First-principles data

Within DFT (PBEsol), B19 WIr (Pmma) (remark: not checked against measurements) is found to have a product of bulk resistivity and electron mean free path for current along a, with constant mean free path of 6.75 ×10⁻¹⁶ Ω m², a resistivity–mean free path product for transport along b, constant-λ approximation of 6.79 ×10⁻¹⁶ Ω m², a product of bulk resistivity and electron mean free path for current along c, with constant mean free path of 9.14 ×10⁻¹⁶ Ω m² and a ρλ averaged over directions at constant λ of 7.41 ×10⁻¹⁶ Ω m².